θ-TaN (space group P-6m2), -3% biaxial strain in the (0001) plane, other dimensions held by DFT (PBE) → DOS within ~0.2 eV of E$_{F}$ 0.029 states/eV per atom, E$_{strained}$ − E$_{unstrained}$ 55.40 meV per atom, direction-averaged in-plane stress σ$_{ip}$ (positive for tension) -29.35 GPa
In$_{3}$Ni$_{2}$ (space group P-3m1), +1% biaxial strain in the (11-20) plane by DFT (PBEsol) → DOS within ~0.2 eV of E$_{F}$ 0.329 states/eV per atom, direction-averaged in-plane stress σ$_{ip}$ (positive for tension) 1.854 GPa
GaSb$_{2}$PAs$_{2}$ (space group I-4m2) by r2SCAN meta-GGA → DOS within ~0.2 eV of E$_{F}$ 0.281 states/eV per atom
NiCoGeSi (space group Pm), +2% uniaxial strain along [001] by WC → DOS within ~0.2 eV of E$_{F}$ 0.370 states/eV per atom
B2 ZnAg, +2% biaxial strain in the (001) plane, other dimensions held by r2SCAN meta-GGA → DOS within ~0.2 eV of E$_{F}$ 0.239 states/eV per atom, average v$_{F}$ 14.59 10⁵ m/s, E$_{strained}$ − E$_{unstrained}$ 8.365 meV per atom, direction-averaged in-plane stress σ$_{ip}$ (positive for tension) 4.154 GPa
VTaC$_{2}$ (space group P4/mmm) by DFT (PBEsol) → DOS within ~0.2 eV of E$_{F}$ 0.491 states/eV per atom, average v$_{F}$ 5.310 10⁵ m/s, VRH shear modulus G 228.8 GPa, E$_{VRH}$ 557.0 GPa, elastic stiffness constant C$_{11}$ 632.6 GPa, elastic stiffness constant C$_{12}$ 235.5 GPa
B2 AlCo (space group Pm-3m) by DFT (PBE) → DOS within ~0.2 eV of E$_{F}$ 0.448 states/eV per atom, average v$_{F}$ 3.037 10⁵ m/s
CrP (space group P6$_{3}$/mmc) by DFT (PBE) → DOS within ~0.2 eV of E$_{F}$ 0.594 states/eV per atom, average v$_{F}$ 3.630 10⁵ m/s
ZnGeO$_{3}$ (space group R3m), on the lattice of ZnSiO3 by rev-vdW-DF2 → DOS within ~0.2 eV of E$_{F}$ 0.152 states/eV per atom
NaCl-type ZrS by revPBE → DOS within ~0.2 eV of E$_{F}$ 0.707 states/eV per atom, average v$_{F}$ 7.843 10⁵ m/s
Rb (space group Im-3m) by DFT (PBE) → DOS within ~0.2 eV of E$_{F}$ 0.903 states/eV per atom, average v$_{F}$ 7.341 10⁵ m/s
FeMnO$_{2}$ (space group I4$_{1}$/amd) by DFT (PBEsol) → DOS within ~0.2 eV of E$_{F}$ 0.735 states/eV per atom, degree of spin polarisation around E$_{F}$ -34.39 %, maximum local spin moment 4.178 Bohr magnetons
fcc Ca, at 2 GPa by DFT (PBE) → DOS within ~0.2 eV of E$_{F}$ 1.244 states/eV per atom, average v$_{F}$ 3.462 10⁵ m/s, direction-averaged Drude plasma frequency 3.833 eV, direction-averaged ρλ 12.24 10⁻¹⁶ Ω m²
Nb$_{2}$Ti$_{2}$HfN$_{5}$ (space group R3m), -3% uniaxial strain along [11-20], other dimensions held by r2SCAN meta-GGA → DOS within ~0.2 eV of E$_{F}$ 0.355 states/eV per atom, E$_{strained}$ − E$_{unstrained}$ 16.86 meV per atom, σ (uniaxial, tension positive) -17.27 GPa
ordered WSi$_{0.5}$Ge$_{1.5}$ (space group Amm2) by RPBE → DOS within ~0.2 eV of E$_{F}$ 0.255 states/eV per atom
TaAs (space group P-6m2) by DFT-LDA → DOS within ~0.2 eV of E$_{F}$ 0.143 states/eV per atom
ordered Hf$_{0.5}$Ti$_{0.5}$Si (space group Cmmm) by DFT (PBE) → DOS within ~0.2 eV of E$_{F}$ 0.528 states/eV per atom
GaAl$_{2}$SbAs$_{2}$ (space group Immm), at 2 GPa by PW91 → DOS within ~0.2 eV of E$_{F}$ 0.383 states/eV per atom
Al$_{5}$Co$_{2}$ (space group C2/m), +2.4% biaxial strain in the (100) plane by rev-vdW-DF2 → DOS within ~0.2 eV of E$_{F}$ 0.443 states/eV per atom
SnGe$_{6}$C (space group Pm) by DFT (PBE) → DOS within ~0.2 eV of E$_{F}$ 0.195 states/eV per atom
NbVO$_{4}$ (space group P-4m2) by SCAN → DOS within ~0.2 eV of E$_{F}$ 0.049 states/eV per atom, degree of spin polarisation around E$_{F}$ 69.67 %, maximum local spin moment 1.812 Bohr magnetons
ordered CdS$_{0.5}$Te$_{0.5}$ (space group R-3m) by TPSS → DOS within ~0.2 eV of E$_{F}$ 0.225 states/eV per atom, average v$_{F}$ 5.186 10⁵ m/s
NiPtCoFe (space group Pmmm) by DFT (PBE) → DOS within ~0.2 eV of E$_{F}$ 0.698 states/eV per atom, average v$_{F}$ 3.404 10⁵ m/s, degree of spin polarisation around E$_{F}$ -49.46 %, maximum local spin moment 2.906 Bohr magnetons
TiVS2Te2 (space group P3m1), on the lattice of MoVS2Te2 by DFT-LDA → DOS within ~0.2 eV of E$_{F}$ 0.874 states/eV per atom, degree of spin polarisation around E$_{F}$ -10.54 %, maximum local spin moment 0.242 Bohr magnetons
Ti$_{5}$Zr (space group P-6m2), at 20 GPa by r2SCAN meta-GGA → DOS within ~0.2 eV of E$_{F}$ 0.763 states/eV per atom
ordered Ga$_{0.5}$In$_{0.5}$Sb (space group P3m1) by PBE+D3(BJ) (remark: doubtful) → DOS within ~0.2 eV of E$_{F}$ 0.024 states/eV per atom
WSi$_{2}$ (space group P4/mmm), on the lattice of FeSi2 by DFT (PBE) → DOS within ~0.2 eV of E$_{F}$ 0.582 states/eV per atom
ZrVSe2Te2, sheet by r2SCAN meta-GGA → DOS within ~0.2 eV of E$_{F}$ 0.370 states/eV per atom, degree of spin polarisation around E$_{F}$ 60.17 %
D022 Al$_{3}$Ti (space group I4/mmm), -2.4% uniaxial strain along [110] by r2SCAN meta-GGA → DOS within ~0.2 eV of E$_{F}$ 0.380 states/eV per atom, average v$_{F}$ 5.231 10⁵ m/s, E$_{strained}$ − E$_{unstrained}$ 8.613 meV per atom, σ (uniaxial, tension positive) -7.504 GPa
Co$_{3}$Ir$_{3}$MoTi (space group P-4m2) by LAK → DOS within ~0.2 eV of E$_{F}$ 0.520 states/eV per atom
AgSbSe2 (space group P4/mmm), +0.75% uniaxial strain along [110] by DFT-LDA → DOS within ~0.2 eV of E$_{F}$ 0.274 states/eV per atom, average v$_{F}$ 4.390 10⁵ m/s, E$_{strained}$ − E$_{unstrained}$ 0.509 meV per atom, σ (uniaxial, tension positive) 0.953 GPa
Si$_{5}$C$_{3}$Ge$_{2}$ (space group I-4m2), -3% biaxial strain in the (001) plane by DFT (PBEsol) → DOS within ~0.2 eV of E$_{F}$ 0.246 states/eV per atom, direction-averaged in-plane stress σ$_{ip}$ (positive for tension) -6.975 GPa